According to hybrid DFT (HSE06), the Zr–vacancy complex (ZrLa–VO) in A-type La₂O₃ (charge -2, spin 3/2, on the O site with 4 La at a mean 2.39 Å, about C3v symmetry, nucleus: La with 7 O at 2.36 to 2.79 Å, 3.7 Å from the atom with the most spin) (remark: hardly checked against measurements for such a metal; the orbital term is left out, and may be large; the isotropic part lacks core polarization) has a ¹³⁹La Fermi contact hyperfine coupling of 57.2 MHz and an anisotropic ¹³⁹La hyperfine coupling constant b (A∥ = a + 2b) of 6.65 MHz.